First-principles data

Mg4HfPt15 (space group P4/mmm) / DFT-r2SCAN / optical reflectivity R at 450 nm: 63 % / optical reflectivity R at 550 nm: 66 % / optical reflectivity R at 633 nm: 56 % / optical reflectivity R at 650 nm: 56 %
triclinic C8H8N2S (space group P-1, no. 2) / r²SCAN+rVV10 / linear pressure coefficient of E_g: -184 meV/GPa / calculated derivative of the band gap with respect to ln V: 1.99 eV / calculated dE_g^dir/d ln V: 1.73 eV / bulk modulus (K): 10.8 GPa